Formula; Space group; Theory; Largest local moment [μ_B]; Js [T]; Spin polarization ratio at the Fermi energy (absolute value) [%]; Energy of the lowest non-ferromagnetic order relative to the ferromagnetic state [meV per magnetic atom]
Mn2Ni; Immm; DFT (r2SCAN); 3.72; 0.00; 0.00; -138